otherwise H-covered 4H-SiC(11-20), reaction CH3* + H* → CH2* + H2(g) (elimination from an adsorbed fragment; the group's H leaves with the other site's H) at two bonded surface atoms (Si-CH3 and C-H), 1.07 nm² cell by transition-state theory on HSE06-D3(BJ)//r2SCAN+rVV10 (remark: not checked against measurements) => log10 of the first-order rate constant for barrier crossing in 1/s at 1100 °C -1.8, log10 of the first-order rate constant for barrier crossing in 1/s at 1350 °C 0.8, log10 of the first-order rate constant for barrier crossing in 1/s at 1600 °C 2.7
180°-rotated stack of CdI$_{2}$-type monolayer ZnBr$_{2}$ on monolayer HfSe$_{2}$ with AbC BaC registry, registry given bottom first, anions in caps, strained to a shared lattice constant a by HSE06-D3(BJ) on r2SCAN+rVV10 geometries (remark: not checked against measurements) => electrostatic potential of the top vacuum region relative to the bottom one 40.1 mV